Simulation summary

r²SCAN with spin–orbit coupling gives Sr3CrSbO7 (space group I4mm) a magnetic anisotropy constant of -0.014 MJ/m³ and a magnetic anisotropy energy of -0.014 meV per magnetic atom.
r²SCAN with spin–orbit coupling predicts that Mn4NbV3 (space group Pmmm, #47) has a magnetic anisotropy constant of 0.088 MJ/m³ and a magnetic anisotropy energy of 0.0087 meV per magnetic atom.